Computed values

RPBE//rev-vdW-DF2 predicts that the reaction CH3CH2I* → CH3CHI* + H* on Mo(110) (remark: the path may rise further; only an estimate, as no saddle converged; a reactant or product has no intact minimum; further bonds break past the saddle) has a barrier height from the adsorbed reactant to the transition state of 0.70 eV and an apparent activation energy relative to the gas-phase reactant of 0.14 eV.

optB88-vdW//rev-vdW-DF2 gives the dissociation of adsorbed CCHCHCHCC into adsorbed CCHCCHCC and H on Ru(10-15) (remark: the same calculation in rev-vdW-DF2 missed its lab check; the barrier may be far too high, as the path may not begin at the reactant's lowest pose) a barrier height from the adsorbed reactant to the transition state of 1.67 eV.

RPBE//rev-vdW-DF2 gives the ligand-dissociation step Rh(cyclo[CCHCHCHCH])(CH2CHCHCH2)* ⟶ Rh(CH2CHCHCH2)* + cyclo[CCHCHCHCH]* at the Rh(111) surface a barrier height from the adsorbed reactant to the transition state of 1.01 eV.

optB88-vdW//rev-vdW-DF2 gives the reaction CCO* → C2* + O* on Ir(111) (remark: the same calculation in rev-vdW-DF2 missed its lab check) a barrier height from the adsorbed reactant to the transition state of 3.24 eV.